Computed values

When Hf2PtAu6 in C2/m is calculated with r2SCAN, the number of electrons in occupied 5d states per Hf atom is 3.0, the centroid of the occupied Hf 5d PDOS (EF = 0) is -3.64 eV, the number of electrons in occupied 5d states per Pt atom is 9.0, the centroid of the occupied Pt 5d PDOS (EF = 0) is -3.93 eV, the number of electrons in occupied 5d states per Au atom is 9.6 and the centroid of the occupied Au 5d PDOS (EF = 0) is -5.10 eV.
We ran r2SCAN on CrRu6Ga5 in Cmmm and found that its number of electrons in occupied 4p states per Ga atom is 2.1 and its centroid of the occupied Ga 4p PDOS (EF = 0) is -3.82 eV.
When SrCaAs2 in P-62m is calculated with r²SCAN+rVV10, the number of electrons in occupied 4s states per As atom is 1.7, the centroid of the occupied As 4s PDOS (EF = 0) is -10.24 eV, the number of electrons in occupied 4p states per As atom is 4.4 and the centroid of the occupied As 4p PDOS (EF = 0) is -2.15 eV.
We ran r2SCAN on double perovskite Sr2InReO6 and found that its number of electrons in occupied 5s states per In atom is 0.5, its In 5s-band center vs. VBM (occupied states) is -7.93 eV, its number of electrons in occupied 5p states per In atom is 0.7, its In 5p-band center vs. VBM (occupied states) is -5.88 eV, its number of electrons in occupied 5d states per Re atom is 4.3 and its Re 5d-band center vs. VBM (occupied states) is -4.94 eV.
When CaLaPuN3 in P21/m is calculated with r2SCAN, the number of electrons in occupied 5d states per La atom is 1.5, the La 5d-band center vs. VBM (occupied states) is -2.28 eV, the number of electrons in occupied 4f states per La atom is 0.2, the La 4f-band center vs. VBM (occupied states) is -1.78 eV, the number of electrons in occupied 6d states per Pu atom is 1.7 and the Pu 6d-band center vs. VBM (occupied states) is -2.80 eV.
We ran r²SCAN+U+rVV10 on CsCr(NH3)6(ClO4)2Cl2 in R-3 and found that its number of electrons in occupied 5p states per Cs atom is 6.0, its Cs 5p-band center vs. VBM (occupied states) is -5.25 eV, its number of electrons in occupied 3d states per Cr atom is 4.2, its Cr 3d-band center vs. VBM (occupied states) is -1.03 eV, its number of electrons in occupied 2p states per O atom is 4.7 and its O 2p-band center vs. VBM (occupied states) is -2.74 eV.
We ran r2SCAN on SrAg3Si in P4/nmm and found that its number of electrons in occupied 4d states per Ag atom is 9.8, its centroid of the occupied Ag 4d PDOS (EF = 0) is -5.37 eV, its number of electrons in occupied 3p states per Si atom is 3.6 and its centroid of the occupied Si 3p PDOS (EF = 0) is -2.99 eV.
We ran r2SCAN on Pd2Cu6Ge in C2/m and found that its number of electrons in occupied 4p states per Ge atom is 3.1 and its centroid of the occupied Ge 4p PDOS (EF = 0) is -4.15 eV.
We ran r2SCAN on Pd8SnGe2 in Immm and found that its number of electrons in occupied 4d states per Pd atom is 9.3, its centroid of the occupied Pd 4d PDOS (EF = 0) is -3.08 eV, its number of electrons in occupied 5s states per Sn atom is 1.3, its centroid of the occupied Sn 5s PDOS (EF = 0) is -8.26 eV, its number of electrons in occupied 5p states per Sn atom is 2.5 and its centroid of the occupied Sn 5p PDOS (EF = 0) is -4.30 eV.
We ran r²SCAN+rVV10 on CaLa4Y3Te8 in R-3m and found that its number of electrons in occupied 5p states per Te atom is 4.5 and its centroid of the occupied Te 5p PDOS (EF = 0) is -4.24 eV.
We ran r²SCAN+rVV10 on C8H20BNaO4 in P2_12_12 and found that its number of electrons in occupied 2p states per O atom is 4.8 and its O 2p-band center vs. VBM (occupied states) is -2.88 eV.
When InSn2Te3 in Immm is calculated with r²SCAN+rVV10, the number of electrons in occupied 5s states per Te atom is 1.7, the centroid of the occupied Te 5s PDOS (EF = 0) is -11.56 eV, the number of electrons in occupied 5p states per Te atom is 4.3 and the centroid of the occupied Te 5p PDOS (EF = 0) is -3.12 eV.